formula; space group; case; functional; remark; substitution energy [eV]
NiPtSr2O6; R-3; Pd_Ni center, 1 in 4; PBEsol; -; 0.68
NiMoAs; P-62m; Pb_As center (3-fold site), 1 in 9; PET-MAD-S 1.6 (machine-learned potential); -; 2.91
Al5Ru; I4/mcm; Pd_Ru center, 1 in 8; rev-vdW-DF2; doubtful: it includes the strain energy of another functional's geometry; -0.27
tetragonal InAgS2; -; Re_In center, 1 in 8; HSE06; -; 3.21
Sr2Pd4P3; I-4m2; Cl substituting for P (4-fold site), 1 in 15; r²SCAN+D3(BJ)-ATM; -; 0.16
ordered SnS1.5Te0.5; P3m1; Al_Sn center (next to 3 S and 3 Te), 1 in 8; rev-vdW-DF2; -; -1.53
HgMnTe2; R-3m; In_Hg center, 1 in 7; SOGGA; doubtful: it includes the strain energy of another functional's geometry; -0.05
RhCo8S8; I4/mmm; Sn substituting for Co, 1 in 16; SevenNet-0 (machine-learned potential); -; 1.82